{"compound": "GaVS2Se2", "space_group": "P-4m2", "system": "-1.5% equibiaxial strain in (001)", "method": "PBE+D3(BJ)", "net magnetization [μ_B/atom]": 0.2}
{"compound": "Ba3Eu3C2Bi2", "space_group": "P6_3/mmc", "method": "PBE+U", "net magnetization [μ_B/atom]": 1.9}
{"compound": "cadmium vanadium nitride CdVN2", "space_group": "R-3m", "method": "PBEsol", "net magnetization [μ_B/atom]": 0.2}
{"compound": "strontium zinc vanadium oxide SrZnVO4", "space_group": "I4mm", "method": "BLYP", "net magnetization [μ_B/atom]": 0.1}
{"compound": "strontium ruthenium tantalum oxide Sr2RuTaO6", "space_group": "P4/mmm", "system": "under uniaxial strain of +1.5% in the [110] direction", "method": "PBEsol", "net magnetization [μ_B/atom]": 0.1}
{"compound": "ilmenite-type manganese metastannate", "method": "r²SCAN+rVV10", "net magnetization [μ_B/atom]": 0.0}
{"compound": "FePdPt2", "space_group": "P4/mmm", "system": "on the lattice of FePdNi2", "method": "PBEsol", "net magnetization [μ_B/atom]": 0.9}
{"compound": "CuMnO2", "space_group": "P-1", "system": "+4.5% biaxial strain in the (001) plane", "method": "optB88-vdW", "net magnetization [μ_B/atom]": 0.0}
{"compound": "cobaltous oxide", "space_group": "P4_2/mmc", "system": "at the lattice parameters of PdO", "method": "HSE06", "net magnetization [μ_B/atom]": 1.5}
{"compound": "fcc cobalt metal", "observed": "saturation moment per atom 1.7 μB (fcc, bulk phase value)", "method": "WC+SOC", "net magnetization [μ_B/atom]": 1.6}
{"compound": "barium manganese nickel oxide Ba2MnNiO6", "space_group": "P4/mmm", "system": "under uniaxial strain of +0.5% in the [110] direction", "method": "PBEsol", "net magnetization [μ_B/atom]": 0.4}
{"compound": "Mg3MnO4", "space_group": "Pm-3m", "system": "-1% biaxial strain in the (001) plane", "method": "PBEsol", "net magnetization [μ_B/atom]": 0.0}